## (001) face of monoclinic HfO₂, reconstructed while bare and then modified by replacing O with 2 Cl at 2.8 per nm², recoil ejection of HfCl from the surface, E_kick = 25.31 eV away from the surface along its normal, on HfCl as a whole incl. bridging ligands, single run, 5 Hf-O, 1 Hf-Cl and 1 Cl-Hf anchoring bonds, Hf 3.62 Å below the topmost atom, 1.06 nm² cell, 0 K, fragment tracked as kicked atoms with attached ligands, dissociated ones removed
r²SCAN molecular dynamics results
rise of the departing fragment (at 244.41 fs): 6.51 Å

## Si0.5Ge0.5(100)-(2×1), with one H on each dimer atom, then modified (added O: 13.1 per nm²), recoil ejection of SiO2(OH)2 from the surface, kick along the outward normal to the group SiO2(OH)2 as a whole with ligands that it shared with its neighbours, which has 1 O-Ge and 1 O-Si bonds to the surface and whose Si lies 1.80 Å below the highest atom, 1.22 nm² cell at 0 K, one trajectory after a recoil of 12.43 eV, the departing fragment being the kicked atoms with any ligands that hung on them, less any that have broken away
r²SCAN molecular dynamics results
remark: may be off, as the trajectory didn't conserve energy well
rise of the departing fragment (at 184.32 fs): 3.51 Å

## Si–H-terminated α-cristobalite SiO₂(101) (4.9 Si–H nm⁻²), recoil ejection of Si from the surface, kick along the outward normal to the Si atom, which has 4 Si-O bonds to the surface and lies 2.36 Å below the highest atom, 1.63 nm² cell at 0 K, one trajectory after a recoil of 30.41 eV, the departing fragment being the kicked atoms with any ligands that hung on them, less any that have broken away
r²SCAN molecular dynamics results
rise of the departing fragment (at 3.82 fs): 0.54 Å
rise of the departing fragment (at 8.07 fs): 1.07 Å
rise of the departing fragment (at 11.82 fs): 1.50 Å
rise of the departing fragment (at 16.7 fs): 2.01 Å
rise of the departing fragment (at 22.28 fs): 2.53 Å
rise of the departing fragment (at 28.88 fs): 3.05 Å

## H-passivated Si(100)-2×1 (one H on every dimer atom) after an uptake of 3.4 HCl/nm², recoil ejection of Cl from the surface, kick along the outward normal to the Cl atom, which has 1 Cl-Si bond to the surface and is outermost, 1.18 nm² cell at 0 K, one trajectory after a recoil of 4.685 eV, the departing fragment being the kicked atoms with any ligands that hung on them, less any that have broken away
r²SCAN molecular dynamics results
rise of the departing fragment (at 10.31 fs): 0.51 Å
rise of the departing fragment (at 22.53 fs): 1.04 Å
rise of the departing fragment (at 37.93 fs): 1.56 Å
rise of the departing fragment (at 59.93 fs): 2.00 Å
rise of the departing fragment (at 136.93 fs): 2.50 Å